{"compound": "HfZrO4", "space_group": "Pc", "system": "Y on Zr's site, polar orthorhombic phase, Hf and Zr in alternate (001) planes, charge 0, spin 1/2, about C1 symmetry, nucleus: O with 2 Hf at 2.08 to 2.12 Å and 1 Zr at 2.21 Å, 2.71 Å from the atom with the most spin", "method": "HSE", "remark": "a lower, rearranged state exists", "isotropic ¹⁷O hyperfine coupling a [MHz]": -7.91, "axial ¹⁷O hyperfine coupling b (A∥ = a + 2b) [MHz]": -8.77, "quadrupole coupling eQVzz/h of ¹⁷O [MHz]": 0.87, "field-gradient asymmetry η": 0.62, "net spin on the atom (in its Voronoi cell) [electrons]": 0.050, "net s spin on the atom (in its PAW sphere) [electrons]": 0.001}
{"compound": "decomposition of adsorbed SiH2I2 to adsorbed SiH2I and adsorbed I on silicon-terminated Mo3Si(110) with 8.9 preadsorbed silicon atoms per square nanometer", "system": "periodic surface cell of 1.35 square nanometres", "method": "optB88-vdW//rev-vdW-DF2", "remark": "the same calculation in rev-vdW-DF2 missed its lab check on clean surfaces' barriers; DFT didn't follow the whole path", "activation barrier from the adsorbed reactant [eV]": 0.35, "reverse activation barrier from the separately adsorbed products [eV]": 1.29, "energy of the transition state relative to the gas-phase reactant [eV]": -0.41}
{"compound": "polar o-HfO2 co-doped on the cation sublattice with Al (6.25%) and V (6.25%)", "system": "zero stress, single Hf28Al2V2O64 SQS cell, homogeneous polarization switching with polar and spacer layers interchanged", "method": "LDA", "remark": "the same calculation in r2SCAN+rVV10 missed its lab check; real films switch at far lower fields", "intrinsic coercive field from the path's steepest slope (forward) [MV/cm]": 10.7, "intrinsic coercive field from the path's steepest slope (backward) [MV/cm]": 12.3}
{"compound": "reaction AlH3(N(CH3)3)* → AlH3* + N(CH3)3* on Al-terminated γ-TiAl(110) precovered with 3.7 N(CH3)2 per nm²", "system": "periodic surface cell of 1.37 square nanometres", "method": "optB88-vdW//rev-vdW-DF2", "remark": "the same calculation in rev-vdW-DF2 missed its lab check on clean surfaces' barriers; the layer rearranges into a higher form than its reference, and a lower one may exist; an adsorbed state may be short-lived; the barrier may be far too high, as the path may not begin at the reactant's lowest pose; the barrier may be far too high, as the top wasn't joined to the reactant; no saddle, as the path falls straight to the products", "energy of the proposed path's top above the adsorbed reactant [eV]": 0.49}
{"compound": "wurtzite AlN", "space_group": "P63mc", "system": "Hg on Al's site, charge 0, spin 1/2, about C3v symmetry, nucleus: N with 3 Al at 1.89 Å and 1 Hg at 2.27 Å, with the most spin", "method": "r2SCAN on HSE06 geometries", "quadrupole coupling eQVzz/h of ¹⁴N [MHz]": 4.95, "net spin on the atom (in its Voronoi cell) [electrons]": 0.490}
{"compound": "α-cristobalite SiO2(101) with 4.9 Si-CH3 per nm²", "system": "O atom (in O4Ru; bonded to Ru, and to C of the surface) of reacted RuO4 (turned into CH3O4Ru (with CH3 from the slab, on Si)), coverage 0.61 per nm²", "method": "r2SCAN ΔSCF on r2SCAN+rVV10 geometries", "remark": "its lab check passed, but had no case like this; other products may be lower; less sure, as electrons probably drifted into a level that the hole pulls down", "core-level O 1s binding energy (from the vacuum level of the adsorbate-free surface, calibrated to one measured line) [eV]": 537.63, "core-level O 1s binding-energy shift (relative to the substrate's own line) [eV]": 0.81, "final-state (screening) part of the O 1s shift (relative to the substrate's own line) [eV]": -1.05}
{"compound": "Si0.5Ge0.5(100) 2×1 with a single Cl bonded to each dimer atom", "system": "etch step (*GeCl)(*Si)2SiCl + H(g) → Si-H-Si, with the radical bridging the two atoms whose bond has parted (H• breaking the Si-Si back bond), r(Si–Cl) 2.05 Å, r(Si–Si) 2.35 and 2.36 Å, r(Si–Ge) 2.47 Å in the initial state, 1.22 nm² cell", "method": "HSE06-D3(BJ)//r2SCAN+rVV10", "remark": "not checked against measurements; its electronic state is in doubt; one random arrangement of the alloy", "reaction energy (from the separated reactants to the product) [eV]": -0.47}
{"compound": "decomposition of surface-bound N2O to surface-bound N2 and oxygen adatom on Pt(111)", "method": "harmonic transition-state theory on RPBE//rev-vdW-DF2", "log10 of the backward rate constant in s⁻¹ (300 °C, per site at unit coverages)": -5.4, "log10 of the reaction probability per collision from the gas (300 °C)": -11.7}